Calculated properties

DFT (PBEsol) gives Cs3Au2I (#123) a mean electron effective mass of 0.34 m_e. AM05 predicts that TaNb2N5 (#36) has a mean electron effective mass of 0.37 m_e. DFT-LDA gives Na2LaBiS4 (#10) (remark: doubtful) a mean electron effective mass of 0.30 m_e. r2SCAN+D3(BJ)-ATM gives KAgAu2Se2 (#12) a mean electron effective mass of 0.33 m_e. optB88-vdW predicts that Na2HOCl (#99) has a mean electron effective mass of 0.43 m_e. DFT (r2SCAN) predicts that YAgOSe (P4/nmm) has a mean electron effective mass of 0.25 m_e. DFT-LDA predicts that RbKAuP (Ama2) has a mean electron effective mass of 0.27 m_e. WC predicts that LiNbPtHg (#216) has a mean electron effective mass of 2.30 m_e. MVS gives RbZnAuS2 (Cmme) a mean electron effective mass of 0.48 m_e. rSCAN predicts that rubidium hydroselenide (#11) has a mean electron effective mass of 0.36 m_e. DFT (PBEsol) gives KHf2N3 (#164) a mean electron effective mass of 0.53 m_e. DFT (r2SCAN) gives HfTi2Pt4P4 (I-42m) a mean electron effective mass of 0.70 m_e. rVV10 gives PN2Cl5 (#1) (remark: doubtful) a mean electron effective mass of 2.56 m_e. MGGAC predicts that Cd2Mg2STe3 (Amm2) has a mean electron effective mass of 0.24 m_e. PBEsol+D3 predicts that ordered Sr3As0.5P1.5 (#8) has a mean electron effective mass of 0.43 m_e. hybrid DFT (HSE06) predicts that CuAgHgSnS4 (#82) has a mean electron effective mass of 0.12 m_e. DFT (PBEsol) gives SrSnTe2 (#166) a mean electron effective mass of 0.18 m_e. DFT (PBEsol) gives Lu2YAlO6 (#148) a mean electron effective mass of 0.45 m_e. hybrid DFT (HSE06) predicts that In4AlP3N2 (#8) has a mean electron effective mass of 0.08 m_e. r2SCAN-L gives Mg2HgZn3Te6 (P3m1) a mean electron effective mass of 0.11 m_e. mBEEF gives YScIn2N4 (P2/m) a mean electron effective mass of 0.24 m_e. hybrid DFT (HSE06) gives NaAlSe2 (#164) a mean electron effective mass of 0.39 m_e. DFT (PBEsol) gives FrNa2AsO4 (#121) a mean electron effective mass of 0.37 m_e. DFT (PBEsol) gives AgZn2InSe4 (#121) a mean electron effective mass of 0.05 m_e.